According to HSE06-D3(BJ)//r2SCAN+rVV10, the reaction H* + Br* → HBr(g) (recombinative desorption) at the two atoms of one dimer (Si-H and Ge-Br) on Si(001)-(2×1):H surface, apart from the reacting sites (2.36 nm² surface cell) (remark: r2SCAN+rVV10 missed its lab check on barriers; the saddle may be that of another motion) has an activation barrier of 2.45 eV, a reverse barrier (from the adsorbed products) of 0.02 eV and an overall barrier (largest rise from any state to a later one, desorption included) of 2.71 eV.
According to ωB97M-V//r2SCAN+rVV10, the reaction HfCp(NMe2)3 → Hf(C5H5)(NMe2)2* + NMe2* (opening one of the surface's Si-O bonds; HfCp(NMe2)3 = (cyclopentadienyl)tris(dimethylamido)hafnium) on dehydrated amorphous SiO₂ with 1.4 free OH groups per nm² and strained, exposed Si atoms (1.45 nm² supercell) (remark: r2SCAN+rVV10 missed its lab check on barriers; a lower path may exist; an unconfirmed saddle; one patch of a glass that a learned potential made; the adsorbed molecule has a nearly broken bond; the slab has a lower form) has an activation barrier (from the adsorbed state) of 1.32 eV.
At the HSE06-D3(BJ)//r2SCAN+rVV10 level, the etch step (*Si)3SiF + HF(g) → (*Si)2SiF2 + *SiH (HF breaking the Si-Si back bond) on Si(111) terminated with one F per outermost Si atom (1.15 nm² surface cell) (remark: r2SCAN+rVV10 missed its lab check on barriers) shows an activation barrier (from the adsorbed state) of 1.75 eV, a transition-state energy (relative to the separated reactants) of 1.67 eV, a reverse barrier of 1.98 eV and an overall barrier (largest rise from any state to a later one) of 1.75 eV.
According to rev-vdW-DF2//r2SCAN+rVV10, the etch step (*Ge)2GeCl2 + Cl2(g) → (*Ge)GeCl3 + *GeCl (Cl2 breaking the Ge-Ge back bond; once the site has reacted with 1 Cl2) on (2×1)-reconstructed Ge(100) carrying one Cl on every dimer atom (1.28 nm² surface cell) (remark: r2SCAN+rVV10 missed its lab check on barriers; a lower path may exist; includes the strain of a crowded layer) has an activation barrier (from the adsorbed state) of 0.33 eV, a transition-state energy (relative to the separated reactants) of 0.14 eV, a reverse barrier of 2.14 eV and an overall barrier (largest rise from any state to a later one) of 0.33 eV.
According to ωB97M-V//r2SCAN+rVV10, the reaction PhSH → SPh* + H* (by S-H scission; PhSH = benzenethiol) on amorphous HfO2 with 6.7 OH per nm² (1.19 nm² cell) (remark: r2SCAN+rVV10 missed its lab check on barriers; one patch of a glass that a learned potential made) has an activation barrier (from the adsorbed state) of 0.21 eV and a transition-state energy (relative to the separated reactants) of -0.89 eV.
At the HSE06-D3(BJ)//r2SCAN+rVV10 level, the reaction N-SiH2Cl* + N2H4 → N-SiH2(NHNH2)* + HCl (co-reactant's ligand exchange; following N-H* + SiH2Cl2 → N-SiH2Cl* + HCl; the grafted Si is bonded to one NH of the surface) on β-Si₃N₄(0001) with 6.0 surface NH₂ and 6.0 surface NH species per square nanometre (1.50 nm² surface cell) (remark: r2SCAN+rVV10 missed its lab check on barriers) shows an activation barrier (from the adsorbed state) of 0.45 eV and a transition-state energy (relative to the separated reactants) of 0.06 eV.